At the DFT-HSE06 level, Rb3K2AuP2 (space group R-3m) shows a calculated least direct gap of 2.08 eV, a calculated band gap with spin-orbit coupling of 1.74 eV and a calculated least direct gap with spin-orbit coupling of 2.04 eV.